Calculated properties

PET-OMAD-S (machine-learned potential) run on alpha-Rh2As (remark: without LO-TO splitting) finished: ω_max(Γ) = 252 1/cm
HSE12s run on Sn3PtBa (I4mm) finished: N(E) within ~0.4 eV of EF = 0.297 states/eV per atom
r²SCAN run on AlB2PAs2 (Imm2), +2.4% uniaxial deformation along [010] finished: V/N = 16.0 Å³/atom
r²SCAN run on CaGeN (P4/nmm), +1% uniaxial deformation along [001] finished: calculated bandgap energy = 0.00 eV
r²SCAN run on Ag2ZnGeS2Te2 (Fmm2) finished: E_f = -0.28 eV/atom
r²SCAN run on HgZn3Se3Te (R3m) finished: hole effective mass (harmonic mean over directions) = 0.194 mₑ
PBEsol run on Ti2Rh2AsP (P-4m2) (remark: doubtful) finished: static εr = 25.7
PBEsol0 run on Pt3Ti3Ge2C (I-4m2) finished: calculated bandgap energy = 2.15 eV